Simulation summary

Compound  Space group  Theory  Remark  Density of states N(E) averaged over approximately E_F ± 0.4 eV [states/eV per atom]
orthorhombic V3Cu2  Fmmm  PBEsol  doubtful: it relaxed to a cell whose proportions differ from the given one's by over 8%  0.759